{"compound": "Ta2VMo3", "space_group": "P4/mmm", "method": "PBEsol", "C33 [GPa]": 403.9, "C44 [GPa]": 52.60, "Voigt-Reuss-Hill Poisson ratio ν_VRH": 0.363, "isotropic aggregate VP [km/s]": 5.241, "transverse sound velocity vt of the polycrystalline aggregate [km/s]": 2.429, "Debye characteristic temperature from elastic data [K]": 326.2}
{"compound": "SrNi2Ga2", "space_group": "P4/nmm", "method": "PBEsol", "C33 [GPa]": 113.6, "C44 [GPa]": 32.96, "Voigt-Reuss-Hill Poisson ratio ν_VRH": 0.362, "isotropic aggregate VP [km/s]": 4.324, "transverse sound velocity vt of the polycrystalline aggregate [km/s]": 2.008, "Debye characteristic temperature from elastic data [K]": 260.8}